DFT results

Calculations on WMoSi4 in Fddd with DFT-PBEsol yield a density of states within about 0.4 eV of the Fermi level of 0.125 states/eV per atom.
Calculations on AgIn in P-6m2 with WC yield a density of states within about 0.2 eV of the Fermi level of 0.305 states/eV per atom and a mean Fermi velocity of 11.28 10⁵ m/s.
With DFT-r2SCAN, we obtain for the neutral S self-interstitial in wurtzite CdS in P63mc (36-atom cell, Cd-rich) a formation energy of 3.13 eV.
Calculations on a PbSnSSe(11-20) slab in R3m (8.4 Å film) with DFT-PBEsol yield an ionization potential of 4.49 eV.